Ti2CrN3 (space group Immm), +1.5% shear strain between [100] and [010] by DFT (PBE) => density of states within about 0.2 eV of the Fermi level 0.374 states/eV per atom, spin polarisation near the Fermi level -19.29 %, largest spin moment on one atom 2.190 μB, energy relative to the unstrained cell 0.964 meV/atom, shear stress 2.194 GPa
CSi2 (space group P-3m1), -0.75% uniaxial strain along [11-20] by DFT (PBE) => density of states within about 0.2 eV of the Fermi level 0.223 states/eV per atom
PtRhCo2 (space group R-3m) by DFT (PBEsol) => density of states within about 0.2 eV of the Fermi level 1.248 states/eV per atom, mean Fermi velocity 3.278 10⁵ m/s, spin polarisation near the Fermi level -52.32 %, largest spin moment on one atom 1.965 μB
TiS2 (space group Fm-3m) by DFT (PBE) (remark: doubtful) => density of states within about 0.2 eV of the Fermi level 0.927 states/eV per atom